DFT results

r2SCAN+rVV10 gives Hf0.5Zr0.5O2 in the orthorhombic Pbcn structure with 6.25% Y and 6.25% Ta substitution on the cation sublattice (ε_xx = ε_yy = -2% referred to the polar phase's (001) plane, this phase's own lowest-energy orientation, one SQS realization, Hf14Zr14Y2Ta2O64) an effective coordination number of Ta of 5.6, a d_mean(Ta), bond length of 1.981 angstrom, an effective coordination number of O of 2.8 and a d_mean(O), bond length of 2.078 angstrom.